| Crystal | Space group | Case | Method | D(E) averaged from about 0.4 eV below to about 0.4 eV above EF [states/eV per atom] |
|---|---|---|---|---|
| Au6In | P4/mmm | Pb substituting for In, 1 in 4 | WC | 0.302 |